- gas-phase reaction InCl2(O2CH) → InHCl2 + CO2: PBE0-D3(BJ) (remark: not checked against measurements) reaction enthalpy at 298 K 67.2 kJ/mol, reaction entropy at 298 K and 1 bar 152 J/(mol K)
- gas-phase reaction Al(CH3)2Br → Al(CH3)Br + CH3: rev-vdW-DF2//PBE0-D3(BJ) (remark: not checked against measurements) reaction enthalpy at 298 K 324.7 kJ/mol